Ca2AgInSe4 [I-42m] was studied in r2SCAN, where its m_h* (harmonic average over directions) equals 3.658 mₑ.

Within r2SCAN, La2GaFeO6 [R-3] (remark: not the ground state; doubtful) is found to have a m_h* (harmonic average over directions) of 1.026 mₑ.